Simulation summary

crystal & case & functional & remark & result \\
\hline
α-cristobalite SiO2(101) with 4.9 single silanols per nm² & band of the O-H stretch of OH bonded to Zr (the highest in wavenumber of 3 such; one mode per cell) at the reacting site before the step Zr-O-H* + Hf(NMe2)4 → Zr-O-Hf(NMe2)3* + HNMe2 (earlier: ZrCl4 binds at O-H and loses Cl as HCl, then H2O replaces the grafted group's Cl with OH, releasing HCl (three times)), 1.6 nm² cell & PBEsol & such values missed their lab check in r2SCAN+rVV10 & harmonic vibrational frequency 3819 cm^-1 \\
β-Si3N4(0001) with NH2 and NH coverages of 6.0 and 6.0 nm⁻² & band of the bend of NH bonded to two Si (2 modes per cell) at the reacting site before the step N-H* + SiHCl3 → N-SiHCl2* + HCl, 1.5 nm² cell & PBEsol & such values missed their lab check in r2SCAN+rVV10 & harmonic band position averaged over modes with intensities as weights 1183 cm^-1 \\
Si(100)-(2×1), with one NH2 and one H on each dimer, and every NH2 on the same side of the row & band of the wag of NH2 bonded to Si (2 modes per cell) at the reacting site after the step N-H* + HfCl4 → N-HfCl3* + HCl, 1.2 nm² cell & PBEsol & the product may have lower forms & harmonic band position averaged over modes with intensities as weights 497 cm^-1 \\